compound, symmetry, system, functional, result, expt.
rhombohedral Mg4SrSb2Te2, "R-3m, No. 166", -, optB86b-vdW, net moment 0.0 μB per atom, -
KPO3, R3m, -, HSE06, computed least direct gap 5.23 eV; density 2.15 g/cm³; energy above competing phases 296 meV/atom, KPO3 (phase not stated): density = 2.39 g/cm³
orthorhombic Ga2S3, "Pmmn, No. 59", -, r2SCAN+rVV10, density 3.50 g/cm³; energy above competing phases 47 meV/atom; cohesive energy 3.83 eV/atom, "Ga2S3 (Cc): cohesive energy = 3.92 eV per atom (heats of formation); Ga2S3 (α, monoclinic, Cc): density = 3.74 g/cm³"
CsZn2Sb2, I4/mmm, -, r2SCAN, phonon-limited resistivity at 300 K along the best direction in r2SCAN 25.46 μΩ cm; ratio of the highest to the lowest resistivity by direction in r2SCAN 97.67; phonon-limited resistivity at 77 K by Ziman's formula in r2SCAN 8.59 μΩ cm; rise of the phonon-limited resistivity with temperature at 300 K in r2SCAN 0.34 % per K; Drude lifetime of the electrons at 300 K in r2SCAN 8.7 fs; plasma energy in r2SCAN 3.84 eV, -
tetragonal AgYS2, "I41md, No. 109", -, HSE06, computed band gap 1.9 eV, -
orthorhombic Pt3Na2Se4, "Fmmm, No. 69", -, r2SCAN+rVV10, density 7.76 g/cm³; cohesive energy 4.07 eV/atom; states at Fermi level 0.047 per eV per atom, -
trigonal Lu2O2Se, "P-3m1, No. 164", "temperature: 300, carriers: electrons, doping: 19", r2SCAN, "electrons' deformation potential 1.5 eV; electronic permittivity, as AMSET was given it 5.2; static permittivity, as AMSET was given it 13.6; polar phonon's effective energy 46 meV; longitudinal modulus, as AMSET was given it 226 GPa", -
YSb2Te, P4/nmm, -, r2SCAN+rVV10, density 6.64 g/cm³; energy above competing phases 159 meV/atom; cohesive energy 3.94 eV/atom; states at Fermi level 0.58 per eV per atom, -